[EAM (force field)] Ti₂Ta(10-11) surface [No. 191], 4.5 Å slab (remark: doubtful: the cells may differ in a second way, such as a distortion that only some of them made, so their differences needn't come from the stated change): surface energy γ = 1.47 J m⁻²
[r2SCAN] Li₂BaCd₂Ge₂(10-11) surface [No. 166], 11.7 Å slab: surface energy γ = 0.73 J m⁻²
[PET-OMat-S (machine-learned potential)] Ba₂NiGe(11-20) surface [No. 160], 4.3 Å slab: surface energy γ = 0.43 J m⁻²
[PBEsol] Ta₂Ni₃(1 0 0) surface [No. 129], 9.4 Å slab: surface energy γ = 3.18 J m⁻²
[PBEsol] Nb₄InB₂P(11-20) surface [No. 187], 8.2 Å slab: surface energy γ = 2.91 J m⁻²
[HSE06] InAu₂Sb(11-20) surface [No. 166], 8.3 Å slab (remark: doubtful: it includes the strain energy of another functional's geometry): surface energy γ = 0.44 J m⁻²
[PBEsol] Ba₃Al₂Sn₂(1 0 0) surface [No. 71], 4.6 Å slab: surface energy γ = 0.71 J m⁻²
[HSE06] Ba₂SrCa(1 1 0) surface [No. 216], 13.3 Å slab (remark: doubtful: it includes the strain energy of another functional's geometry): surface energy γ = 0.35 J m⁻²
[LDA] Ca2Cu2Sn [C2/c], (010) surface, 8.4 Å film (remark: doubtful: it includes the strain energy of another functional's geometry): surface energy γ = 0.94 J m⁻²
[HSE06] Ni₇As₂Te(1 0 0) surface [No. 139], 3.8 Å slab (remark: doubtful: it includes the strain energy of another functional's geometry): surface energy γ = 1.17 J m⁻²
[PBEsol] Zr₄GeC₂S(11-20) surface [No. 187], 5.0 Å slab: surface energy γ = 2.29 J m⁻²
[HISS] Au3Ag2In [Pmmn], (100) surface, 7.2 Å film (remark: doubtful: it includes the strain energy of another functional's geometry): surface energy γ = 0.78 J m⁻²